PBEsol ΔSCF on r2SCAN+rVV10 geometries run on OH-terminated α-cristobalite SiO₂(101) bearing 4.9 single Si–OH groups per square nanometer, O atom (in C6H15O3Si; bonded to C and Si; accepting an H bond from O; one of 3 alike) of the adsorbed product of the step O-H* + Si(OEt)4 → O-Si(OEt)3* + EtOH, coverage 0.61 per nm² (remark: its lab check passed, but had no case like this; the product may have lower forms) finished: BE(O 1s) relative to E_vac of the surface prior to adsorption (single-line experimental calibration) = 538.22 eV, XPS chemical shift of O 1s from the substrate component = 0.28 eV